First-principles data

A Ga dopant on a Zn site (Ga_{Zn}) in monoclinic ZnCu2SiSSe3 in Cm (substituted fraction x = 1/4) was studied in SevenNet-0 (machine-learned potential), where its substitution energy equals 0.41 eV.
A Ge dopant on an In site (Ge_{In}) (next to 3 Cu and 7 Ni) in monoclinic In4Cu3Ni5 in P2/m (substituted fraction x = 1/8) was studied in r2SCAN meta-GGA, where its substitution energy equals -0.66 eV.
Zn substituting for Hg (next to 2 Se and 2 Te) in Hg3SeTe2 in Imm2 (1 in 15) was studied in DFT (PBEsol), where its substitution energy equals -0.55 eV.
Within PET-OMat-S (machine-learned potential), Zn substituting for Cu in AgCu in R-3m (1 in 16) is found to have a substitution energy of -0.45 eV.
As substituting for S (next to 2 Au) in LaAuS2 in Pc (1 in 16) was studied in PET-OMat-S (machine-learned potential), where its substitution energy equals 1.70 eV.
A Pb dopant on an In site (Pb_{In}) (site 3 of 3) in tetragonal GaIn6YN8 in P-42m (substituted fraction x = 1/12) was studied in optB88-vdW (remark: doubtful: it includes the strain energy of another functional's geometry), where its substitution energy equals 1.65 eV.
Within DFT (PBEsol), a Ga dopant on an Al site (Ga_{Al}) in monoclinic AlNb5 in C2/m (substituted fraction x = 1/4) is found to have a substitution energy of -0.18 eV.
Within r2SCAN meta-GGA, a Re dopant on a Ge site (Re_{Ge}) in tetragonal GeS2 in P42/nmc (substituted fraction x = 1/8) (remark: doubtful: it includes the strain energy of another functional's geometry) is found to have a substitution energy of 1.21 eV.
A Mo dopant on a Ti site (Mo_{Ti}) in tetragonal NbTiSi2As2 in P4mm (substituted fraction x = 1/4) was studied in PET-OMat-S (machine-learned potential), where its substitution energy equals 0.75 eV.
An Au dopant on a Mg site (Au_{Mg}) in tetragonal MgGeP2 in I-42d (substituted fraction x = 1/10) was studied in SevenNet-l3i5 (machine-learned potential), where its substitution energy equals 1.31 eV.
A Cu dopant on a Zn site (Cu_{Zn}) in a sheet of ZnSnS2 (substituted fraction x = 1/8) was studied in HSE06 hybrid DFT, where its substitution energy equals 1.56 eV.
An Al dopant on a Pt site (Al_{Pt}) (site 2 of 2) in monoclinic Pt3HfS8 in C2/m (substituted fraction x = 1/9) was studied in MACE-MPA-0+D3(BJ) (machine-learned potential), where its substitution energy equals -1.84 eV.
Mo substituting for Zr in Zr3Ti3Sn2Si in P-62m (1 in 9) was studied in HSE06 hybrid DFT, where its substitution energy equals 1.62 eV.
Within r2SCAN meta-GGA, a W dopant on a Pd site (W_{Pd}) in tetragonal Pd2Ti in I4/mmm (substituted fraction x = 1/18) is found to have a substitution energy of 2.48 eV.
A B dopant on a Ge site (B_{Ge}) in tetragonal Zn2GeO4 in I41/amd (substituted fraction x = 1/4) was studied in PET-OMat-S+D3(BJ) (machine-learned potential), where its substitution energy equals 1.49 eV.
Within HSE06 hybrid DFT, W substituting for Ti in β-Al2TiO5 in Cmcm (1 in 6) (remark: doubtful: it includes the strain energy of another functional's geometry) is found to have a substitution energy of 5.28 eV.